* ordered W$_{0.5}$Mo$_{0.5}$SeTe (P3m1, no. 156), neutral molybdenum vacancy (next to 6 Se), 36 atoms per supercell: rev-vdW-DF2 average nearest-neighbor outward relaxation at the defect site 0.041 Å, maximum host-atom displacement Δr$_{max}$ 0.124 Å
* Ga$_3$Ta$_2$(100) surface (P4/m, no. 83), 15.8 Å thick layer: DFT-PBEsol specific surface energy 2.01 J m⁻²